Computed values

[SCAN] monoclinic W4NbMoC6 [Cm] (remark: doubtful: it includes the strain energy of another functional's geometry): energy of mixing from W2MoC3 and W2NbC3 in the Cm structure = -0.737 meV/atom